First-principles data

formula & space group & system & method & E_form [eV] \\
\hline
GaAsS3Se & P1 & neutral Se-on-S antisite (site 3 of 3), 36-atom cell, from the pure elements & DFT (PBEsol) & 0.15 \\